Calculated properties

According to DFT (r2SCAN), an N dangling bond (backed by two Si) near the interface of Si3N4 on GaN(1-100) (3.4 Å into the amorphous Si3N4 from interface 2) (remark: one site in one model; the same calculation in HSE06 missed its lab check) has a U_eff (q = 0) of 0.48 eV.
At the TASK level, S_O near the a-HfO2/monolayer MoS2 interface (1.4 Å into the amorphous HfO2 from interface 2, at a site bonded to 3 Hf) (remark: one site in one model; a nearby site is lower; a lower state of another sort isn't counted; includes a wider rearrangement of the stack; not converged with the cell's size; an unsure charge correction; its depth differs with its charge; the same calculation in HSE06 missed its lab check) shows a U_eff (q = +4) of 1.89 eV.